The (210) surface plane of Th2Rh2Hg in P4/mbm, tetragonal was studied in r²SCAN+rVV10, where its work function equals 3.91 eV.
Within r2SCAN, the (120) surface plane of Ca2Ag5 in Ibam, orthorhombic is found to have a work function of 3.35 eV.
The (103) surface plane of Li2HgTl in P4/mmm, tetragonal was studied in r²SCAN+rVV10, where its work function equals 3.50 eV.
The (111) surface plane of HoCoSi2 in Cmcm, orthorhombic (NSP calculation) was studied in r2SCAN, where its work function equals 4.32 eV.
Within r2SCAN, the (011) surface plane of Nb2CuSi2 in Immm, orthorhombic is found to have a work function of 4.49 eV.
Within r2SCAN, the (01-11) surface plane of Cu2Zn in P-3m1, trigonal is found to have a work function of 4.78 eV.
Within r2SCAN, the (11-21) surface plane of YAu2Zn3 in P6/mmm, hexagonal is found to have a work function of 4.13 eV.
Within r2SCAN, the (20-21) surface plane of TbNi2Ir3 in P6/mmm, hexagonal (NSP calculation) is found to have a work function of 4.36 eV.